DFT results

Q: What does rev-vdW-DF2 give for AlH3(N(CH3)3) adsorbed on Al/Sc-terminated Al3Sc(111) precovered with 2.5 Me-amd per nm² (2.03 nm² cell, Me-amd: N,N'-dimethylacetamidinate) (remark: the layer rearranges into a higher form than its reference, and a lower one may exist; it may split as it lands)?
A: The shortest Al(adsorbate)–Al(surface) bond length is 2.73 angstrom, the d_min(Al–Sc), adsorbate Al to surface Sc is 2.87 angstrom, the d_min(H–Al), adsorbate H to surface Al is 1.89 angstrom, the d_min(H–Sc), adsorbate H to surface Sc is 1.99 angstrom, the Al–N bond length in the adsorbate is 2.16 angstrom and the C–N bond length in the adsorbate is 1.48 angstrom.

Q: What does rev-vdW-DF2 give for adsorbed Al(CH₃)₂Br on the Al-terminated ZrAl₃(110) slab in the D0₂₃ structure (remark: some starts fell apart, so it may be short-lived)?
A: The shortest Al(adsorbate)–Al(surface) bond length is 2.70 angstrom, the d_min(Al–Zr), adsorbate Al to surface Zr is 2.89 angstrom, the d_min(Br–Al), adsorbate Br to surface Al is 2.53 angstrom, the d_min(C–Al), adsorbate C to surface Al is 2.15 angstrom, the Al–Br bond length in the adsorbate is 2.61 angstrom and the max. Al-C bond length (adsorbate) is 2.30 angstrom.